First-principles data

Calculations on Zn₆VTi (space group P6̄m2, hexagonal) with DFT-r2SCAN yield a titanium 3d density of states at the Fermi energy per eV per titanium atom of 1.40, a vanadium 3d density of states at the Fermi energy per eV per vanadium atom of 1.29 and a zinc 3d density of states at the Fermi energy per eV per zinc atom of 0.014. Calculations on ZnIr₂NiSc₄ (space group R3̄m, rhombohedral) with DFT-r2SCAN yield a scandium 3d density of states at the Fermi energy per eV per scandium atom of 0.46, a nickel 3d density of states at the Fermi energy per eV per nickel atom of 0.71, an iridium 5d density of states at the Fermi energy per eV per iridium atom of 0.37 and a zinc 3d density of states at the Fermi energy per eV per zinc atom of 0.010. With DFT-r2SCAN, we obtain for Be₂Ti (space group Fd3̄m, cubic) a titanium 3d density of states at the Fermi energy per eV per titanium atom of 0.64. Calculations on B2 ZnYb with DFT-r2SCAN yield an ytterbium 5d density of states at the Fermi energy per eV per ytterbium atom of 0.64, an ytterbium 4f density of states at the Fermi energy per eV per ytterbium atom of 0.82 and a zinc 3d density of states at the Fermi energy per eV per zinc atom of 0.007. Calculations on Sn₂Rh₃Sb₂ (space group P2₁/c, monoclinic) with DFT-r2SCAN yield a rhodium 4d density of states at the Fermi energy per eV per rhodium atom of 0.45, a tin 5s density of states at the Fermi energy per eV per tin atom of 0.045, a tin 5p density of states at the Fermi energy per eV per tin atom of 0.29, an antimony 5s density of states at the Fermi energy per eV per antimony atom of 0.035 and an antimony 5p density of states at the Fermi energy per eV per antimony atom of 0.44. Calculations on Au5In4Al (space group P1) with DFT-r2SCAN yield a gold 5d density of states at the Fermi energy per eV per gold atom of 0.073, an indium 5s density of states at the Fermi energy per eV per indium atom of 0.13, an indium 5p density of states at the Fermi energy per eV per indium atom of 0.33 and an aluminum 3p density of states at the Fermi energy per eV per aluminum atom of 0.30. Calculations on SnAl₅Sr₄Ba (space group P6̄m2, hexagonal) with DFT-r2SCAN yield a barium 5d density of states at the Fermi energy per eV per barium atom of 0.25, a strontium 4d density of states at the Fermi energy per eV per strontium atom of 0.34, an aluminum 3p density of states at the Fermi energy per eV per aluminum atom of 0.35, a tin 5s density of states at the Fermi energy per eV per tin atom of 0.008 and a tin 5p density of states at the Fermi energy per eV per tin atom of 0.38. With r2SCAN+rVV10, we obtain for La7SiBi2N2 (space group I4/mmm) a lanthanum 5d density of states at the Fermi energy per eV per lanthanum atom of 1.01, a lanthanum 4f density of states at the Fermi energy per eV per lanthanum atom of 0.13, a silicon 3p density of states at the Fermi energy per eV per silicon atom of 0.22, a bismuth 6s density of states at the Fermi energy per eV per bismuth atom of 0.006, a bismuth 6p density of states at the Fermi energy per eV per bismuth atom of 0.12 and a nitrogen 2p density of states at the Fermi energy per eV per nitrogen atom of 0.063. Calculations on Pt₆Pd₃Mg (space group P2₁/m, monoclinic) with DFT-r2SCAN yield a palladium 4d density of states at the Fermi energy per eV per palladium atom of 1.31 and a platinum 5d density of states at the Fermi energy per eV per platinum atom of 1.18. With DFT-r2SCAN, we obtain for AlNi₃Fe (space group C2/m, monoclinic) an iron 3d density of states at the Fermi energy per eV per iron atom of 0.72, a nickel 3d density of states at the Fermi energy per eV per nickel atom of 0.85 and an aluminum 3p density of states at the Fermi energy per eV per aluminum atom of 0.22. Calculations on Ni3VSe3S (space group R3m) with DFT-r2SCAN yield a nickel 3d density of states at the Fermi energy per eV per nickel atom of 0.60, a vanadium 3d density of states at the Fermi energy per eV per vanadium atom of 0.26, a selenium 4p density of states at the Fermi energy per eV per selenium atom of 0.16 and a sulfur 3p density of states at the Fermi energy per eV per sulfur atom of 0.13. Calculations on Nb3PdAu (space group I4mm) with DFT-r2SCAN yield a niobium 4d density of states at the Fermi energy per eV per niobium atom of 0.62, a palladium 4d density of states at the Fermi energy per eV per palladium atom of 0.18 and a gold 5d density of states at the Fermi energy per eV per gold atom of 0.089. Calculations on Al₃Ga₆Ag (space group Cmc2₁, orthorhombic) with DFT-r2SCAN yield a silver 4d density of states at the Fermi energy per eV per silver atom of 0.048, a gallium 4s density of states at the Fermi energy per eV per gallium atom of 0.075, a gallium 4p density of states at the Fermi energy per eV per gallium atom of 0.24 and an aluminum 3p density of states at the Fermi energy per eV per aluminum atom of 0.19. With DFT-r2SCAN, we obtain for Al₃In₂Ba₃ (space group P6₃/mmc, hexagonal) a barium 5d density of states at the Fermi energy per eV per barium atom of 0.40, an indium 5s density of states at the Fermi energy per eV per indium atom of 0.025, an indium 5p density of states at the Fermi energy per eV per indium atom of 0.47 and an aluminum 3p density of states at the Fermi energy per eV per aluminum atom of 0.26. Calculations on ZnAu₄Pd₄ (space group I4/mmm, tetragonal) with DFT-r2SCAN yield a palladium 4d density of states at the Fermi energy per eV per palladium atom of 0.36, a gold 5d density of states at the Fermi energy per eV per gold atom of 0.11 and a zinc 3d density of states at the Fermi energy per eV per zinc atom of 0.005. Calculations on CrPdO₄ (space group I4₁md, tetragonal) with DFT-r2SCAN yield a palladium 4d density of states at the Fermi energy per eV per palladium atom of 0.10, a chromium 3d density of states at the Fermi energy per eV per chromium atom of 0.46 and an oxygen 2p density of states at the Fermi energy per eV per oxygen atom of 0.16.